First-principles data

[MGGAC] Al2S2Se (C2/m), sheet, 2 layers: EA = 3.40 eV